| Compound | Symmetry | Functional | Result |
|---|---|---|---|
| Cu2ZnF8 | P4/mcc | DFT (r2SCAN) | average Cu Bader charge 1.60 e; average Zn Bader charge 1.59 e; average F Bader charge -0.60 e |
| CaLa2Te4 | P2/m | r²SCAN+rVV10 | average Ca Bader charge 1.48 e; average La Bader charge 1.74 e; average Te Bader charge -1.24 e |
| Fe12N5 | P-31m | DFT (r2SCAN) | average Fe Bader charge 0.62 e; average N Bader charge -1.49 e |
| Ag2Au3 | P4/m | DFT (r2SCAN) | average Ag Bader charge 0.24 e; average Au Bader charge -0.16 e |
| CaSc4Se5 | C2/m | DFT (r2SCAN) | average Ca Bader charge 1.43 e; average Sc Bader charge 1.59 e; average Se Bader charge -1.55 e |
| KSnIO6 | P312 | DFT (r2SCAN) | average K Bader charge 0.90 e; average Sn Bader charge 2.57 e; average I Bader charge 3.59 e; average O Bader charge -1.18 e |
| MnRuAl2 | P4/mmm | DFT (r2SCAN) | average Mn Bader charge -0.38 e; average Ru Bader charge -2.67 e; average Al Bader charge 1.52 e |
| RbAgZrSe2S | P21/m | r²SCAN+rVV10 | average Rb Bader charge 0.81 e; average Ag Bader charge 0.18 e; average Zr Bader charge 2.11 e; average Se Bader charge -0.94 e; average S Bader charge -1.21 e |
| MnFe2ZnC | P4/mmm | DFT (r2SCAN) | average Mn Bader charge 0.75 e; average Fe Bader charge 0.47 e; average Zn Bader charge -0.12 e; average C Bader charge -1.57 e |
| TiCoIrSn | F-43m | DFT (r2SCAN) | average Ti Bader charge 1.47 e; average Co Bader charge -0.13 e; average Ir Bader charge -1.77 e; average Sn Bader charge 0.43 e |
| Sr4Pd2In3 | C2/m | DFT (r2SCAN) | average Sr Bader charge 1.21 e; average Pd Bader charge -1.27 e; average In Bader charge -0.77 e |
| BaSc2Bi2O | P4/mmm | r²SCAN+rVV10 | average Ba Bader charge 1.32 e; average Sc Bader charge 1.64 e; average Bi Bader charge -1.56 e; average O Bader charge -1.46 e |
| TbBS3 | Pna2_1 | DFT (r2SCAN) | average Tb Bader charge 2.00 e; average B Bader charge 1.78 e; average S Bader charge -1.26 e |
| Cs3CrF7 | Pbam | r²SCAN+U | average Cs Bader charge 0.93 e; average Cr Bader charge 2.32 e; average F Bader charge -0.73 e |
| TmNiSn | Pnma | DFT (r2SCAN) | average Tm Bader charge 1.56 e; average Ni Bader charge -0.88 e; average Sn Bader charge -0.69 e |
| Pd2SnP | Pnma | DFT (r2SCAN) | average Pd Bader charge -0.27 e; average Sn Bader charge 0.61 e; average P Bader charge -0.07 e |
| ScCoIrAl | F-43m | DFT (r2SCAN) | average Sc Bader charge 1.54 e; average Co Bader charge -0.67 e; average Ir Bader charge -2.69 e; average Al Bader charge 1.82 e |
| ScZrIn2 | Cmmm | DFT (r2SCAN) | average Sc Bader charge 1.25 e; average Zr Bader charge 0.84 e; average In Bader charge -1.05 e |
| Ca2MgPt2Ga3 | Cm | DFT (r2SCAN) | average Ca Bader charge 1.38 e; average Mg Bader charge 1.43 e; average Pt Bader charge -1.95 e; average Ga Bader charge -0.10 e |
| Sc2WO6 | P321 | DFT (r2SCAN) | average Sc Bader charge 2.16 e; average W Bader charge 3.17 e; average O Bader charge -1.25 e |
| La4Co2Ni | I-42d | DFT (r2SCAN) | average La Bader charge 1.00 e; average Co Bader charge -1.37 e; average Ni Bader charge -1.26 e |
| CaPt5As | P4/mmm | DFT (r2SCAN) | average Ca Bader charge 1.35 e; average Pt Bader charge -0.36 e; average As Bader charge 0.47 e |
| PdRuTe4 | P21/c | DFT (r2SCAN) | average Pd Bader charge -0.12 e; average Ru Bader charge -0.06 e; average Te Bader charge 0.04 e |
| MnPd6Cu2 | C2/m | DFT (r2SCAN) | average Mn Bader charge 0.94 e; average Pd Bader charge -0.22 e; average Cu Bader charge 0.20 e |